Calculated properties

Task: estimate the DFT-PBE result for aphthitalite (K₃NaO₈S₂).
Answer: conduction-band effective mass 0.52 mₑ

Q: What does DFT-PBEsol give for AsCaHgI (space group Pmm2, No. 25)?
A: The conduction-band effective mass is 0.27 mₑ.

Task: estimate the mBJ result for O₂SnZn (space group P4mm, No. 99).
Answer: conduction-band effective mass 0.59 mₑ

Q: What does DFT-PBEsol give for Cd₂HgMg₂Se₅ (space group R3m, No. 160)?
A: The conduction-band effective mass is 0.06 mₑ.

Q: What does DFT-PBEsol give for hafnium titanate (HfTiO₄) (space group P4/mmm, No. 123) (remark: doubtful)?
A: The conduction-band effective mass is 2.12 mₑ.

Q: What does vdW-DF-cx give for Br₂I₂MgPb (space group Pmm2, No. 25)?
A: The conduction-band effective mass is 0.98 mₑ.

Task: estimate the RPBE result for Li₂NbO₆Ta (space group R3, No. 146) ((101̄0) biaxial strain, ε = +0.75%) (remark: doubtful).
Answer: conduction-band effective mass 2.99 mₑ

Q: What does DFT-r2SCAN give for In3GaAl2N6 (space group P3m1)?
A: The conduction-band effective mass is 0.14 mₑ.

Task: estimate the GFN1-xTB (tight binding) result for SnSi4C5 (space group I-4m2) (+2.25% shear strain between [110] and [001]).
Answer: conduction-band effective mass 0.45 mₑ

Task: estimate the DFT (LDA) result for Sr2TiMnO6 (space group Fm-3m) (+3.6% shear strain between [001] and [110]) (remark: doubtful: the result may have an error that comes from the set-up or the analysis).
Answer: conduction-band effective mass 0.49 mₑ

Q: What does DFT-PBE give for TiO2-II (space group Pbcn) (-3% uniaxial strain along [010]) (remark: doubtful)?
A: The conduction-band effective mass is 2.01 mₑ.
In the lab, unstrained TiO2 (anatase, I41/amd) shows an electron mass of 1 m_e (single crystal).

Task: estimate the DFT (LDA) result for InSbSe3 (space group R3m) (+0.75% biaxial strain in the (0001) plane).
Answer: conduction-band effective mass 0.28 mₑ

Task: estimate the SCAN result for SnHf3O8 (space group P3m1).
Answer: conduction-band effective mass 1.00 mₑ

Q: What does DFT-PBE give for Sn2ZrSiO6 (space group Amm2)?
A: The conduction-band effective mass is 0.35 mₑ.

Q: What does DFT-PBEsol give for C₂SiZr (space group R3m, No. 160)?
A: The conduction-band effective mass is 0.49 mₑ.

Q: What does DFT-r2SCAN give for Ge₂HfO₁₆SiSn₄ (space group Fmmm, No. 69) (shear strain of +3.6% between the [001] and [010] directions)?
A: The conduction-band effective mass is 0.27 mₑ.